Computed values

1. Mn substituting for Ru at the Σ7 (321)[-111] symmetric tilt grain boundary in CsCl-type RuAl, 1.0 solute atoms per nm²: LDA + Landauer transport (remark: the same calculation in r2SCAN missed its lab check on pure metals' clean boundaries; what a magnetic solute adds depends strongly on the functional; may not be converged) RA_↑ 2.01 fΩ m², specific resistance of the spin-down channel 2.22 fΩ m²
2. amorphous oxide of In and Ga in the atomic ratio 2:1, In atom (bonded to 6 O; 2.51 Å from the defect) at interstitial H (charge +1; as a hydroxyl; nearest metals In at 2.5 Å, In at 2.5 Å, In at 2.6 Å, In at 2.9 Å and Ga at 3.0 Å): HSE06 on r2SCAN geometries (remark: such values missed their lab check, which had only other elements; a learned potential made the glass) quadrupole coupling constant C_Q of ¹¹⁵In -79 MHz
3. bixbyite indium oxide, Os incorporated on the In sublattice, charge +2, spin 3/2, on the In site with 6 O at a mean 2.18 Å, about S6 symmetry, nucleus: In with 6 O at 2.10 to 2.33 Å, 3.37 Å from the atom with the most spin, mean of 6 alike: DD-PBE0 on HSE06 geometries (remark: the isotropic part lacks core polarization) isotropic part of the ¹¹⁵In hyperfine interaction 56.3 MHz, b(¹¹⁵In) (A∥ = a + 2b) 2.87 MHz
4. α-cristobalite SiO2(101) with 4.9 single silanols per nm², band of the umbrella of CH3 bonded to Hf (one mode per cell) at the reacting site after the step O-H* + Hf(MeCp)2Me(OMe) → O-Hf(MeCp)Me(OMe)* + MeCpH, 1.6 nm² cell: PBEsol (remark: not checked against measurements; the product may have lower forms) IR band intensity per simulation cell (electric field along the surface normal) 0.0 km/mol